Computed values

Within PBEsol, BaAu [R-3m] (on the lattice of BaIr) (remark: doubtful) is found to have a lowest ω_opt(Γ) (< 0 if imaginary) of 50.78 cm-1.

Within MACE-MPA-0 (machine-learned potential), In2Al2AsSb3 [R3m] is found to have a lowest ω_opt(Γ) (< 0 if imaginary) of 30.49 cm-1.

C1 Ge2 Si2 [Cm] was studied in PET-MAD-S 1.6 (machine-learned potential), where its lowest ω_opt(Γ) (< 0 if imaginary) equals 105.5 cm-1.

Within PET-OMat-S (machine-learned potential), Sn1 Ti2 V1 [P4/mmm] is found to have a lowest ω_opt(Γ) (< 0 if imaginary) of 153.7 cm-1.

Within r2SCAN, Al3 As4 Ga1 In2 P2 [Cm] is found to have a lowest ω_opt(Γ) (< 0 if imaginary) of 42.72 cm-1.

Within HSE06+D3(BJ), Hf1 S6 Sn2 [R-3] (at 1 GPa) is found to have a lowest ω_opt(Γ) (< 0 if imaginary) of 38.69 cm-1.

Within PBEsol, B1 S3 Y1 [C2/m] (+1.5% biaxial strain in the (001) plane) is found to have a lowest ω_opt(Γ) (< 0 if imaginary) of 107.5 cm-1.

Al1 Li1 Se4 Si1 [I-4] was studied in HSE12, where its lowest ω_opt(Γ) (< 0 if imaginary) equals 78.51 cm-1.

Within r2SCAN, C1 Mg1 N2 [R-3m] is found to have a lowest ω_opt(Γ) (< 0 if imaginary) of 261.3 cm-1.

Ba6 S5 Te1 [C2/m] was studied in PET-OMAD-S (machine-learned potential), where its lowest ω_opt(Γ) (< 0 if imaginary) equals 62.61 cm-1.

Within PBEsol, ZnIn2ZrN4 [I-4] (on the lattice of ZnSc2ZrN4) is found to have a lowest ω_opt(Γ) (< 0 if imaginary) of 123.9 cm-1.

Within GFN1-xTB (tight binding), Ge1 Si5 [C2/m] is found to have a lowest ω_opt(Γ) (< 0 if imaginary) of 73.16 cm-1.

O4 Si1 Sr2 [I4/mmm] was studied in WC, where its lowest ω_opt(Γ) (< 0 if imaginary) equals 145.4 cm-1.

Within HSE06+D3(BJ), 1T-VTe2 (+4.5% shear strain between [1-100] and [11-20]) is found to have a lowest ω_opt(Γ) (< 0 if imaginary) of 107.4 cm-1.

Within SOGGA, InGa3P3Sb [P3m1] (at 3 GPa) is found to have a lowest ω_opt(Γ) (< 0 if imaginary) of 34.79 cm-1.

Al3N2As [P3m1] was studied in MACE-MPA-0 (machine-learned potential), where its lowest ω_opt(Γ) (< 0 if imaginary) equals 38.14 cm-1.